Calculated properties

Calculations on AuAg₄ (I4/m, no. 87) with PBEsol yield a compression modulus of 130 GPa.
With MACE-MPA-0 (machine-learned potential), we obtain for ordered HfSn₀.₅Ge₀.₅O₄ (Cmmm, no. 65) a compression modulus of 188 GPa.
Calculations on ordered ZnSe₀.₅Te₀.₅ (R3m, no. 160) with PBEsol yield a compression modulus of 56 GPa.
With r2SCAN, we obtain for Co₂WGe₃ (P-4m2, no. 115) a compression modulus of 179 GPa.
With PBEsol, we obtain for Rb₂AsGeH (P2₁/m, no. 11) a compression modulus of 21 GPa.
Calculations on FeMnS₃ (P2₁/m, no. 11) with PET-OMat-S (machine-learned potential) yield a compression modulus of 52 GPa.
With HSE06, we obtain for Y₂Sc₂BiSe₃ (Cmmm, no. 65) a compression modulus of 78 GPa.
With HSE12, we obtain for CaMg2S3 (C2/m) a compression modulus of 73 GPa.
Calculations on V2CO (P63/mmc) with PBEsol yield a compression modulus of 273 GPa.
Calculations on BaSnCu₂P₂ (P-3m1, no. 164) with SevenNet-0 (machine-learned potential) yield a compression modulus of 73 GPa.
Calculations on ordered Sc₀.₅Ga₀.₅YN₂ (Cmmm, no. 65) with SevenNet-l3i5 (machine-learned potential) yield a compression modulus of 163 GPa.
Calculations on hexagonal InGaO₃ (P6₃/mmc, no. 194) with PBEsol yield a compression modulus of 186 GPa.
With SevenNet-0+D3(BJ) (machine-learned potential), we obtain for CuAgBiO₃ (Pc, no. 7) a compression modulus of 81 GPa.
With SevenNet-l3i5 (machine-learned potential), we obtain for GdNbSe₄ (C2/c, no. 15) a compression modulus of 57 GPa.
Calculations on Ni2CuIn4 (R-3m) with r2SCAN yield a compression modulus of 87 GPa.
With bond-order (force field), we obtain for ordered Cd₀.₆Zn₀.₄Te (Cm, no. 8) a compression modulus of 43 GPa.